Computed values

1. In2O3 (Ia-3) with Ta on 6.25% of the In sites (1.9×10²¹ cm⁻³), periodic array of neutral dopants, site beside 6 O, at the undoped r2SCAN lattice, site symmetry 2, no spin-orbit coupling: LAK on r2SCAN geometries (remark: not checked against measurements; another form is close in energy, and other methods may prefer it; its carriers just fill a band of the ordered array, and might be free in a random alloy) mean energy of the second-lowest Ta d level in the conduction band (above the valence band edge) 5.04 eV, bottom of the second-lowest Ta d level in the conduction band (above the valence band edge) 4.65 eV, top of the second-lowest Ta d level in the conduction band (above the valence band edge) 5.75 eV, filling of the second-lowest Ta d level in the conduction band 0.0 %, share on Ta of the second-lowest Ta d level in the conduction band 52 %
2. P6₃mc phase of ZnO with 2.08% of its zinc atoms replaced by tantalum (8.8×10²⁰ cm⁻³), periodic dopant array, charge state q = 0, cell fixed to the undoped r2SCAN lattice, local symmetry 3m, no SOC: TASK on r2SCAN geometries (remark: not checked against measurements) mean energy of the second-lowest Ta d level in the conduction band (above the valence band edge) 5.79 eV, bottom of the second-lowest Ta d level in the conduction band (above the valence band edge) 5.68 eV, top of the second-lowest Ta d level in the conduction band (above the valence band edge) 6.10 eV, filling of the second-lowest Ta d level in the conduction band 0.0 %, share on Ta of the second-lowest Ta d level in the conduction band 53 %